DFT results

When Sc5MgPd6 [Immm] is calculated with DFT (r2SCAN), the mean Bader charge (Sc) is 1.60 e, the mean Bader charge (Mg) is 1.56 e and the mean Bader charge (Pd) is -1.60 e.
When SrY4Al5 [#123] is calculated with DFT (r2SCAN), the states at the Fermi level is 0.40 per eV per atom.
We ran DFT (r2SCAN) on La4Zn3Si [#123] and found that its interband ε2 (0.5 eV) is 78, its interband ε2 (0.75 eV) is 49, its interband ε2 (1 eV) is 35, its interband ε2 (1.25 eV) is 34, its interband ε2 (1.5 eV) is 26 and its interband ε2 (2 eV) is 22.
We ran r2SCAN+rVV10 on Cr2Se2ICl [Pmm2] and found that its calculated least direct gap is 0.53 eV and its calculated band gap with spin-orbit coupling is 0.28 eV.
When cobalt(II) carbonate (CoCO3) [#63] is calculated with r2SCAN+U, the mean spins with what they induce (Co) is 3 μB.
We ran DFT (r2SCAN) on Ti4FeCu [P4/mmm] and found that its electrons per atom (filled shells, Ti 3d) is 3.0, its band centre from the Fermi level (filled shells, Ti 3d) is -1.36 eV, its electrons per atom (filled shells, Fe 3d) is 7.0, its band centre from the Fermi level (filled shells, Fe 3d) is -1.80 eV, its electrons per atom (filled shells, Cu 3d) is 9.7 and its band centre from the Fermi level (filled shells, Cu 3d) is -3.44 eV.
We ran r2SCAN+rVV10 on CsK3ZnBi2 [P63/mmc] and found that its nearest neighbours (Zn–Bi) is 2.56 Å, its nearest neighbours (K–Bi) is 3.58 Å, its nearest neighbours (Cs–Zn) is 3.59 Å and its nearest neighbours (K–K) is 3.98 Å.
We ran DFT (r2SCAN) on CaTiSb(PO4)3 [#161] and found that its energy above hull is 65 meV/atom, its cohesive energy is 5.54 eV/atom, its density is 3.35 g/cm³ and its formation energy with spin-orbit coupling is -2.560 eV/atom.